{"formula": "face-centered tetragonal In", "xc": "PBE", "remark": "doubtful: the k-mesh, or the interpolation on it, may be too coarse", "lattice constant a [Å]": 3.472, "lattice constant c [Å]": 4.561, "mean distance to the nearest neighbour [Å]": 3.351, "experiment": "a = 3.252, c = 4.946 Å (tetragonal, 299 K)"}
{"formula": "4H-Ge", "sg": "P63/mmc", "case": "In substituting for Ge (site 1 of 2), 1 in 32", "xc": "PBEsol", "lattice constant a [Å]": 4.025, "lattice constant c [Å]": 13.25, "mean distance from the doped site to its 4 nearest neighbours [Å]": 2.555, "change in volume per atom [%]": 1.055}
{"formula": "Mn₃Ir₂Al₃", "sg": "P-6m2, No. 187", "case": "zinc-on-aluminum substitution (9-fold site), 8.33% Zn", "xc": "PBE", "lattice constant a [Å]": 4.258, "lattice constant c [Å]": 7.827, "mean distance from the doped site to its 9 nearest neighbours [Å]": 2.670, "change in volume per atom [%]": 0.690}
{"formula": "Li₂Cu₂SeTe", "sg": "P4mm, No. 99", "xc": "r²SCAN", "lattice constant a [Å]": 4.025, "lattice constant c [Å]": 6.478}
{"formula": "CdZnSeTe", "sg": "Cm, No. 8", "case": "aluminum-on-zinc substitution (next to 1 Se and 3 Te), 8.33% Al", "xc": "r²SCAN", "lattice constant a [Å]": 22.58, "lattice constant b [Å]": 4.339, "lattice constant c [Å]": 7.512, "mean distance from the doped site to its 4 nearest neighbours [Å]": 2.587, "change in volume per atom [%]": 0.876}
{"formula": "BaSr₂Ti₃O₉", "sg": "Cmmm, No. 65", "xc": "PBE", "lattice constant a [Å]": 5.617, "lattice constant b [Å]": 16.83, "lattice constant c [Å]": 3.967}
{"formula": "ZrTi₂PtSi₄", "sg": "Pm, No. 6", "xc": "PBEsol", "lattice constant a [Å]": 5.176, "lattice constant b [Å]": 3.764, "lattice constant c [Å]": 6.272}
{"formula": "rhombohedral graphite (C)", "sg": "R-3m", "case": "F substituting for C, 1 in 32", "xc": "rev-vdW-DF2", "lattice constant a [Å]": 2.464, "lattice constant c [Å]": 10.41, "mean distance from the doped site to its 3 nearest neighbours [Å]": 1.984, "change in volume per atom [%]": 4.210}
{"formula": "Li₂VO₃", "sg": "Cc, No. 9", "xc": "PBE", "lattice constant a [Å]": 5.197, "lattice constant b [Å]": 8.494, "lattice constant c [Å]": 5.023, "density [g/cm³]": 3.676, "mean distance to the nearest neighbour [Å]": 1.966, "β of the conventional cell [°]": 113.2}
{"formula": "L12 LiAl₃", "xc": "PBE", "lattice constant a [Å]": 4.025, "density [g/cm³]": 2.238, "mean distance to the nearest neighbour [Å]": 2.846, "shortest distance between two atoms [Å]": 2.846, "experiment": "a = 4.01 Å (δ' (L1_2), precipitate in Al-Li alloys)"}
{"formula": "lonsdaleite Si", "xc": "r²SCAN", "lattice constant a [Å]": 3.829, "lattice constant c [Å]": 6.337, "density [g/cm³]": 2.318, "mean distance to the nearest neighbour [Å]": 2.351, "mean distance from Si to its 4 nearest neighbours [Å]": 2.355, "experiment": "a = 3.8, c = 6.28 Å (Si(IV), hexagonal hP4, 293 K, metastable phase); Si (phase not stated): density = 2.33 g/cm³ (77 K)"}
{"formula": "D023 ZrAl3", "sg": "I4/mmm", "xc": "PBEsol", "lattice constant a [Å]": 3.987, "lattice constant c [Å]": 17.18, "density [g/cm³]": 4.188, "mean distance to the nearest neighbour [Å]": 2.820, "shortest distance between two atoms [Å]": 2.819, "experiment": "a = 3.999, c = 17.283 Å, density = 4.1 g/cm³ (tetragonal)"}
{"formula": "TaWMo", "sg": "I4mm", "case": "Zr substituting for Ta, 1 in 9", "xc": "r²SCAN", "lattice constant a [Å]": 3.201, "lattice constant c [Å]": 9.688, "mean distance from the doped site to its 14 nearest neighbours [Å]": 2.993, "change in volume per atom [%]": 0.703}
{"formula": "YSc₅N₆", "sg": "P-3m1, No. 164", "xc": "LDA", "lattice constant a [Å]": 3.183, "lattice constant c [Å]": 15.60}
{"formula": "NaCl-type HfC", "case": "boron-on-carbon substitution, 1 in 16", "xc": "PBE", "lattice constant a [Å]": 4.662, "mean distance from the doped site to its 6 nearest neighbours [Å]": 2.364, "change in volume per atom [%]": 0.640}
{"formula": "wurtzite AlP", "sg": "P63mc", "xc": "PBE", "lattice constant a [Å]": 3.888, "lattice constant c [Å]": 6.380, "density [g/cm³]": 2.305, "mean distance to the nearest neighbour [Å]": 2.382, "shortest distance between two atoms [Å]": 2.382, "experiment": "AlP (F-43m): density = 2.42 g/cm³"}
{"formula": "BiRuO₃", "sg": "R3c, No. 161", "case": "hafnium-on-bismuth substitution, 1 in 6", "xc": "PBE", "lattice constant a [Å]": 5.769, "lattice constant c [Å]": 12.63, "mean distance from the doped site to its 6 nearest neighbours [Å]": 2.156, "change in volume per atom [%]": -1.693}
{"formula": "WMoSi₄", "sg": "P-1, No. 2", "xc": "PBE", "lattice constant a [Å]": 3.224, "lattice constant b [Å]": 4.547, "lattice constant c [Å]": 6.439, "density [g/cm³]": 7.961, "mean distance to the nearest neighbour [Å]": 2.608, "mean distance from Mo to its 10 nearest neighbours [Å]": 2.625}
{"formula": "LiFeI₄", "sg": "C2/m, No. 12", "xc": "rev-vdW-DF2", "lattice constant a [Å]": 13.48, "lattice constant b [Å]": 3.998, "lattice constant c [Å]": 7.023, "density [g/cm³]": 5.118, "mean distance to the nearest neighbour [Å]": 2.767, "β of the conventional cell [°]": 102.1}
{"formula": "BaMg₁₄Ga", "sg": "Amm2, No. 38", "case": "lithium-on-magnesium substitution (site 1 of 7), 1 in 28", "xc": "LDA", "lattice constant a [Å]": 10.15, "lattice constant b [Å]": 6.267, "lattice constant c [Å]": 11.62, "mean distance from the doped site to its 12 nearest neighbours [Å]": 3.153, "change in volume per atom [%]": -0.518}
{"formula": "Si₂CGe", "sg": "P3m1, No. 156", "case": "sulfur-on-carbon substitution, 1 in 9", "xc": "PBE", "lattice constant a [Å]": 3.617, "lattice constant c [Å]": 5.946, "mean distance from the doped site to its 4 nearest neighbours [Å]": 2.500, "change in volume per atom [%]": 4.255}
{"formula": "CaZrNb2O8", "sg": "C2", "xc": "PBE", "lattice constant a [Å]": 6.999, "lattice constant b [Å]": 10.94, "lattice constant c [Å]": 5.057, "density [g/cm³]": 5.125, "mean distance to the nearest neighbour [Å]": 1.952, "mean distance from Ca to its 8 nearest neighbours [Å]": 2.402}
{"formula": "Ga₄Se₃S", "sg": "P3m1, No. 156", "case": "zinc-on-gallium substitution (site 1 of 4), 1 in 16", "xc": "PBE+D3(BJ)", "lattice constant a [Å]": 3.755, "lattice constant c [Å]": 15.59, "mean distance from the doped site to its 4 nearest neighbours [Å]": 2.431, "change in volume per atom [%]": -1.190}
{"formula": "hexagonal WC", "sg": "P-6m2, No. 187", "xc": "r²SCAN", "lattice constant a [Å]": 2.912, "lattice constant c [Å]": 2.836, "experiment": "a = 2.906, c = 2.838 Å (hexagonal, X-ray diffraction)"}